orthorhombic Ca2Ru2O7 [Ima2] by r2SCAN => root mean square displacement (RMSD) of O along the crystallographic a axis at 298 K 0.090 Å, b-axis RMS displacement of O at 298 K 0.091 Å, u_rms,∥c(O, 298 K) 0.080 Å
monoclinic ammonium lanthanum sulfate [P2_1/m], n-type carriers by r2SCAN with spin–orbit coupling (remark: The electrons are so heavy that they may hop rather than move in bands, which the calculation assumes) => thermopower at 300 K for a doping level of 1e+18 cm⁻³ -834 uV/K, thermopower at 300 K for a doping level of 1e+19 cm⁻³ -636 uV/K, thermopower at 300 K for a doping level of 1e+20 cm⁻³ -437 uV/K, thermopower at 300 K for a doping level of 1e+21 cm⁻³ -236 uV/K
orthorhombic C12H8Br2FeN4 [Pnnm] by r2SCAN+rVV10 (remark: has imaginary modes) => maximum phonon frequency 3225 cm-1
rhombohedral rubidium hexafluorobismuthate [R-3], n-type carriers by HSE06 with spin–orbit coupling => thermopower at 900 K for a doping level of 1e+18 cm⁻³ -656 uV/K, thermopower at 900 K for a doping level of 1e+19 cm⁻³ -458 uV/K, thermopower at 900 K for a doping level of 1e+20 cm⁻³ -264 uV/K, thermopower at 900 K for a doping level of 1e+21 cm⁻³ -94 uV/K
nickel orthosilicate olivine by r2SCAN+U => specific heat at constant volume at 298 K 0.581 J g⁻¹ K⁻¹
hexagonal aluminum monoselenide [P6_3mc] by r2SCAN+rVV10 => average on-site force constant of Al 154 N/m, average on-site force constant of Se 134 N/m
monoclinic LiSrGaN2 [C2/m] by r2SCAN (remark: without LO-TO splitting) => highest Γ-point phonon frequency 730 cm-1
monoclinic magnesium dititanate [C2/c] by r2SCAN => Mg-projected mean phonon frequency 320 cm-1, Ti-projected mean phonon frequency 314 cm-1, O-projected mean phonon frequency 448 cm-1
monoclinic aluminium sulfide [Cc] by r2SCAN => specific heat at constant volume at 298 K 0.692 J g⁻¹ K⁻¹
TlDyTe2 [R-3m] by r2SCAN+rVV10 => Tl-projected mean phonon frequency 44 cm-1, Dy-projected mean phonon frequency 93 cm-1, Te-projected mean phonon frequency 96 cm-1
monoclinic Li2CrVO4 [C2/m], at 300 K by r2SCAN+U => phonon thermal conductivity 10 W/m·K, lattice contribution to thermal conductivity in the isotopically pure limit 11 W/m·K, lattice thermal conductivity of a polycrystal with 100 nm grains 8.1 W/m·K, lattice thermal diffusivity (D_lat) 3.0 mm²/s, isochoric volumetric heat capacity 3.50 MJ/(m³ K), heat-capacity-weighted mean anharmonic linewidth relative to frequency (%) 2.2
monoclinic Zr2NiP [P2_1/m] by r2SCAN => vibrational Helmholtz free energy at 50 K 37 meV per atom, vibrational Helmholtz free energy at 100 K 35 meV per atom, vibrational Helmholtz free energy at 200 K 21 meV per atom, vibrational Helmholtz free energy at 298 K -4 meV per atom, vibrational Helmholtz free energy at 600 K -122 meV per atom, vibrational Helmholtz free energy at 1000 K -337 meV per atom